Computed values

Compound & Symmetry & System & Theory & Remark & Mean distance from the Zr site to its first shell of neighbours [Å] \\
\hline
ZrSi4CGe4 & Cm & - & GGA-PBEsol & - & 2.158 \\
zirconium oxide (ZrO2) & C2/m & - & GGA-PBE & - & 2.105 \\
lead zirconium tin oxide Pb3Zr2SnO9 & Pm & - & r²SCAN & - & 2.093 \\
Zr4S5SeTe2 & P3m1 & at p = 2 GPa & PBE+D3(BJ) & doubtful: a label or description may not fit the structure that was computed & 2.572 \\